compound; symmetry; system; theory; remark; calculated VBM–CBM gap [eV]
tetragonal TaMn₄Al₃; No. 123; (110) facet, 10.6 Å film; r²SCAN+rVV10; -; 0.00
orthorhombic Fr₄RbBr₅; No. 71; (001) facet, 12.8 Å film; HISS; -; 4.92
CaRhSn2; -; (001) film, about 15 Å thick, with Ga for the outermost Sn; HSE06; -; 0.00
NiSn2; Pnma; (100) surface, 10.1 Å film; LDA; -; 0.00
monoclinic OsRuRh₈; No. 10; -; HSE06; -; 0.00
rhombohedral Ru₂Co₅; No. 166; (10-11) facet, 11.0 Å film; AM05; -; 0.00
CuBiO₃; -; thin (100)-oriented layer, about 10 Å thick (on the ordered crystal's own axes), with P for the outermost Bi; r²SCAN; doubtful: the cell isn't fully relaxed; 0.31
LiTa3O8; P21/c; -; DD-RSH-CAM; -; 6.28
orthorhombic BaSn₂O₃; No. 74; (100) facet, 9.2 Å film; r²SCAN; -; 1.16
orthorhombic MgZnGa₂Al₂O₈; No. 44; -; GW (G0W0@HSE06); -; 6.41
orthorhombic SrNi₄P₂; No. 65; -; r²SCAN; -; 0.00
tetragonal Li₂PbGeSe₄; No. 121; -; PBEsol; -; 1.38